According to PBEsol, Au$_{5}$Ag$_{2}$(001) in C2/c, No. 15 (3.7 Å film) has an E$_{surf}$ of 1.22 J/m2. At the HSE12s level, Pt$_{6}$Ga$_{8}$Si(10$\bar{1}$1) in R$\bar{3}$, No. 148 (11.7 Å film) (remark: doubtful: it includes the strain energy of another functional's geometry) shows an E$_{surf}$ of 1.34 J/m2. According to r2SCAN+SOC, PdAu$_{2}$Zn$_{2}$(10$\bar{1}$1) in R$\bar{3}$m, No. 166 (10.8 Å film) (remark: doubtful: it includes the strain energy of another functional's geometry) has an E$_{surf}$ of 1.33 J/m2. At the PET-OMat-S (machine-learned potential) level, BaCaNi$_{4}$Ge$_{2}$(11$\bar{2}$0) in P$\bar{6}$m2, No. 187 (8.1 Å film) shows an E$_{surf}$ of 1.02 J/m2. At the r2SCAN+rVV10 level, Ba$_{4}$Rh$_{2}$AuZn(11$\bar{2}$0) in P$\bar{6}$m2, No. 187 (4.5 Å film) shows an E$_{surf}$ of 0.59 J/m2. At the r²SCAN level, the (11-20) surface of LaAg2Zn in R-3m (11.4 Å film) shows an E$_{surf}$ of 0.98 J/m2. At the HSE06 level, TiCuSb(001) in I4/mmm, No. 139 (20.1 Å film) (remark: doubtful: it includes the strain energy of another functional's geometry) shows an E$_{surf}$ of 0.89 J/m2. At the PBEsol level, Li$_{2}$MgZnN$_{2}$(11$\bar{2}$0) in R3m, No. 160 (6.9 Å film) shows an E$_{surf}$ of 1.17 J/m2. According to HSEsol, Y$_{2}$RuNi(110) in Fm$\bar{3}$m, No. 225 (4.7 Å film) (remark: doubtful: it includes the strain energy of another functional's geometry) has an E$_{surf}$ of 1.36 J/m2. According to mBEEF, the (100) surface of Co2NiAl in I-4m2 (3.6 Å film) (remark: doubtful: it includes the strain energy of another functional's geometry) has an E$_{surf}$ of 2.24 J/m2. According to EAM (force field), AuAl$_{8}$(110) in I4/mmm, No. 139 (12.0 Å film) has an E$_{surf}$ of 0.88 J/m2. According to optB88-vdW, WMo$_{2}$Ge$_{6}$(010) in Immm, No. 71 (16.4 Å film) (remark: doubtful: it includes the strain energy of another functional's geometry) has an E$_{surf}$ of 1.35 J/m2. At the r²SCAN level, Pb$_{4}$CdTe$_{5}$(100) in C2/m, No. 12 (11.6 Å film) shows an E$_{surf}$ of 0.38 J/m2. According to LDA, the (001) surface of ScGa2AlO6 in C2/c (10.3 Å film) (remark: doubtful: it includes the strain energy of another functional's geometry) has an E$_{surf}$ of 1.64 J/m2. At the SevenNet-0 (machine-learned potential) level, Sc$_{4}$CNO$_{2}$(100) in I4/mmm, No. 139 (11.2 Å film) shows an E$_{surf}$ of 1.00 J/m2. At the AM05 level, Ti$_{2}$CoGa(110) in P4/mmm, No. 123 (5.9 Å film) (remark: doubtful: it includes the strain energy of another functional's geometry) shows an E$_{surf}$ of 1.93 J/m2.